Simulation summary

Task: estimate the HSE06 hybrid DFT result for a neutral N vacancy (V_N) (next to 2 Ta and 2 Zr) in N4 Ta2 Zr1 (space group Cmcm) (42-atom supercell, elemental reference states) (remark: doubtful: it includes the strain energy of another functional's geometry).
Answer: formation energy 2.8 eV

Task: estimate the HSE06 hybrid DFT result for a (11-20)-oriented Al2 Cu3 Pt2 surface (space group R3m) (5.5 Å thick).
Answer: density of states within about 0.2 eV of the Fermi level 0.263 states/eV per atom